adsorbate-free Ru (0001) facet, surface Ru atom (bonded to 9 Ru, and to Hf of the adsorbate; 0.1 Å below the adsorbate-free surface's top heavy atom) beside intact adsorbed Hf(OMe)4, surface coverage 0.99 nm⁻²; RPBE ΔSCF on r²SCAN+rVV10 geometries (remark: its lab check passed, but had no case like this); core-level Ru 3d5/2 binding energy (from the Fermi level, calibrated to one measured line) 279.50 eV; core-level Ru 3d5/2 binding-energy shift (relative to the substrate's own line) -0.50 eV